Crystal; Case; Functional; Remark; log10 of the net rate per site in s⁻¹ at 150 °C, ignoring competing reactions; log10 of the net rate per site in s⁻¹ at 250 °C, ignoring competing reactions; log10 of the net rate per site in s⁻¹ at 350 °C, ignoring competing reactions; log10 of the net rate per site in s⁻¹ at 450 °C, ignoring competing reactions
methylated amorphous SiO2 (a model of SiOCH), with 2.8 Si-CH3 and 1.4 OH per nm²; reaction O-H* + Ru(PhEt)(Et-chd) → O-Ru(Et-chd)(PhEt·H)* (Ru(PhEt)(Et-chd) = (1-ethyl-1,4-cyclohexadiene)(ethylbenzene)ruthenium), 1.45 nm² cell, gas at 10 Pa; transition-state theory on optB88-vdW//r²SCAN+rVV10; "r2SCAN+rVV10 missed its lab check on sticking probabilities; a lower path may exist; one patch of a glass that a learned potential made; the product can fall back, so it assumes a further step that takes 1 s; the slab may have a lower form; with estimated vibrations"; -9.8; -11.0; -11.8; -12.4